Calculated properties

r²SCAN+D3(BJ)-ATM predicts that BiGaSb2S6 (R3m) (constrained to the BiInSb2S6 lattice) has a theoretical bandgap of 0.80 eV.
HSE06+D3(BJ) predicts that InGaSe3 (Cmc21) has a theoretical bandgap of 1.81 eV.
HISS predicts that In3GaAl2Sb6 (Pmm2) has a theoretical bandgap of 1.30 eV.
optB88-vdW gives double perovskite Ba2CdWO6 a theoretical bandgap of 3.07 eV.
SCAN+rVV10 gives ordered SnSe0.5S1.5 (R-3m) (ε_biax = +1.2% in the (0001) plane) a theoretical bandgap of 0.94 eV.
When unstrained GaN (β, F-43m) is measured, the band gap is 3.23 eV (300 K, direct). DD-r²SCANH+SOC gives zinc-blende GaN (F-43m) (+3% shear strain between [110] and [001]) a theoretical bandgap of 3.36 eV.
HSE06 gives Ba2InGaO5 (Ima2) a theoretical bandgap of 3.00 eV.
HSE06 predicts that Ga2Al2N3P (P3m1) (+1.6% biaxial strain in the (0001) plane) has a theoretical bandgap of 0.00 eV.
MN12-SX gives KTlTeSe4 (Cm) (ε_biax = +1.6% in the (001) plane) a theoretical bandgap of 1.55 eV.
AM05 predicts that CaY2TiO6 (R3) (constrained to the CaIn2TiO6 lattice) has a theoretical bandgap of 3.66 eV.
Hartree-Fock gives MgCdHg2S4 (P3m1) (constrained to the MgCdHg2Se4 lattice) a theoretical bandgap of 7.08 eV.
PBEsol gives Ba2SrMg2Sb4 (C2/m) (constrained to the Ba2SrMg2As4 lattice) a theoretical bandgap of 0.00 eV.
PBEsol gives TaNbPt2Pd8 (C2/m) (+3% strain applied along the [100] axis) a theoretical bandgap of 0.00 eV.
DD-r²SCANH gives Cs2KMoI6 (Fm-3m) a theoretical bandgap of 4.13 eV.
HSE06 gives SrZnOTe (P63mc) (ε_biax = -0.75% in the (10-10) plane) a theoretical bandgap of 2.93 eV.
HSE06 gives TaNbW2C3 (R3m) a theoretical bandgap of 0.00 eV.